{"formula": "gaseous SiMe2(NH2)⁻", "case": "singlet, anion of: amidodimethylsilicon", "xc": "ωB97X-D3(BJ)", "E_ZPE [eV]": 2.654}
{"formula": "gaseous Te(vinyl)2", "case": "name: divinyltellurium", "xc": "ωB97X-D3(BJ)", "E_ZPE [eV]": 2.309}
{"formula": "gaseous InMe(CF3)⁺", "case": "singlet, cation of: methyl(trifluoromethyl)indium", "xc": "ωB97X-D3(BJ)", "E_ZPE [eV]": 1.359}
{"formula": "gaseous SnF3⁻", "case": "singlet, anion of: tin trifluoride", "xc": "ωB97X-D3(BJ)", "E_ZPE [eV]": 0.126}
{"formula": "gaseous Sb(SiH3)2⁻", "case": "singlet, anion of: bis(silyl)antimony", "xc": "ωB97X-D3(BJ)", "E_ZPE [eV]": 1.338}
{"formula": "gaseous MoF5Cl⁺", "case": "doublet, cation of: chloropentafluoromolybdenum", "xc": "ωB97X-D3(BJ)", "E_ZPE [eV]": 0.379, "harmonic frequency of the softest vibrational mode [cm^-1]": 113, "highest harmonic vibrational frequency [cm^-1]": 846}
{"formula": "gaseous Si3Cl8", "case": "name: octachlorotrisilane", "xc": "ωB97X-D3(BJ)", "E_ZPE [eV]": 0.479}
{"formula": "gaseous PdCp(OH)⁻", "case": "doublet, anion of: (cyclopentadienyl)(hydroxo)palladium", "xc": "ωB97X-D3(BJ)", "E_ZPE [eV]": 2.559}
{"formula": "gaseous ZnMe(GeH3)⁻", "case": "doublet, anion of: (germyl)(methyl)zinc", "xc": "ωB97X-D3(BJ)", "E_ZPE [eV]": 1.515}
{"formula": "gaseous InH(NMe2)", "case": "name: (dimethylamido)hydridoindium", "xc": "ωB97X-D3(BJ)", "E_ZPE [eV]": 2.360}
{"formula": "gaseous HfF(OH)3", "case": "name: fluorotrihydroxohafnium", "xc": "ωB97X-D3(BJ)", "E_ZPE [eV]": 1.046, "harmonic frequency of the softest vibrational mode [cm^-1]": 115, "highest harmonic vibrational frequency [cm^-1]": 4042}
{"formula": "gaseous V(NH2)⁺", "case": "quartet, cation of: amidovanadium", "xc": "ωB97X-D3(BJ)", "E_ZPE [eV]": 0.661}
{"formula": "gaseous YO(OH)⁺", "case": "doublet, cation of: hydroxooxoyttrium", "xc": "ωB97X-D3(BJ)", "E_ZPE [eV]": 0.393}
{"formula": "gaseous Ni(OH)2⁺", "case": "quartet, cation of: dihydroxonickel", "xc": "ωB97X-D3(BJ)", "E_ZPE [eV]": 0.661, "harmonic frequency of the softest vibrational mode [cm^-1]": 106, "highest harmonic vibrational frequency [cm^-1]": 3784}
{"formula": "gaseous BCl3⁻", "case": "doublet, anion of: boron trichloride", "xc": "ωB97X-D3(BJ)", "E_ZPE [eV]": 0.167}
{"formula": "gaseous NH2⁻", "case": "singlet, anion of: amino radical", "xc": "ωB97X-D3(BJ)", "E_ZPE [eV]": 0.511}
{"formula": "gaseous ZrH2", "case": "name: zirconium dihydride", "xc": "ωB97X-D3(BJ)", "E_ZPE [eV]": 0.238}
{"formula": "gaseous Ir(C5Me5)(cod)⁺", "case": "doublet, cation of: (1,5-cyclooctadiene)(pentamethylcyclopentadienyl)iridium", "xc": "ωB97X-D3(BJ)", "E_ZPE [eV]": 11.159}
{"formula": "gaseous InMe3(OH2)⁻", "case": "doublet, in loosely held pieces, anion of: aquatrimethylindium", "xc": "ωB97X-D3(BJ)", "E_ZPE [eV]": 3.457}
{"formula": "gaseous P(SH)2⁻", "case": "singlet, anion of: bis(sulfanyl)phosphorus", "xc": "ωB97X-D3(BJ)", "E_ZPE [eV]": 0.535, "harmonic frequency of the softest vibrational mode [cm^-1]": 193, "highest harmonic vibrational frequency [cm^-1]": 2643}
{"formula": "gaseous Rh(C2H4)⁻", "case": "singlet, anion of: (ethylene)rhodium", "xc": "ωB97X-D3(BJ)", "E_ZPE [eV]": 1.414, "harmonic frequency of the softest vibrational mode [cm^-1]": 480, "highest harmonic vibrational frequency [cm^-1]": 3136}
{"formula": "gaseous C(OH)2⁺", "case": "doublet, cation of: dihydroxocarbon", "xc": "ωB97X-D3(BJ)", "E_ZPE [eV]": 0.899, "harmonic frequency of the softest vibrational mode [cm^-1]": 505, "highest harmonic vibrational frequency [cm^-1]": 3668}
{"formula": "gaseous GaCl(NEtMe)⁻", "case": "singlet, anion of: chloro(ethylmethylamido)gallium", "xc": "ωB97X-D3(BJ)", "E_ZPE [eV]": 3.002}
{"formula": "gaseous AsH3⁺", "case": "doublet, cation of: arsine", "xc": "ωB97X-D3(BJ)", "E_ZPE [eV]": 0.604}
{"formula": "gaseous Al(EtCp)Me⁻", "case": "singlet, rearranged, anion of: (ethylcyclopentadienyl)(methyl)aluminium", "xc": "ωB97X-D3(BJ)", "E_ZPE [eV]": 4.719}
{"formula": "gaseous CrO2F⁻", "case": "triplet, anion of: fluorodioxochromium", "xc": "ωB97X-D3(BJ)", "E_ZPE [eV]": 0.205}
{"formula": "gaseous W(PF3)⁺", "case": "sextet, cation of: (trifluorophosphine)tungsten", "xc": "ωB97X-D3(BJ)", "E_ZPE [eV]": 0.293, "harmonic frequency of the softest vibrational mode [cm^-1]": 153, "highest harmonic vibrational frequency [cm^-1]": 1008}
{"formula": "gaseous MnBr⁻", "case": "sextet, anion of: manganese monobromide", "xc": "ωB97X-D3(BJ)", "E_ZPE [eV]": 0.009, "vibrational constant ω_e [cm^-1]": 144}
{"formula": "gaseous SiFBrI2", "case": "name: bromofluorodiiodosilane", "xc": "ωB97X-D3(BJ)", "E_ZPE [eV]": 0.180, "harmonic frequency of the softest vibrational mode [cm^-1]": 78, "highest harmonic vibrational frequency [cm^-1]": 915}
{"formula": "gaseous SiMe2Cl2⁻", "case": "doublet, anion of: dichlorodimethylsilane", "xc": "ωB97X-D3(BJ)", "remark": "the ion is at best metastable", "E_ZPE [eV]": 2.066}
{"formula": "gaseous In(hfac)", "case": "name: (hexafluoroacetylacetonato)indium", "xc": "ωB97X-D3(BJ)", "E_ZPE [eV]": 1.820}
{"formula": "gaseous AlHI⁺", "case": "singlet, cation of: hydridoiodoaluminium", "xc": "ωB97X-D3(BJ)", "E_ZPE [eV]": 0.207}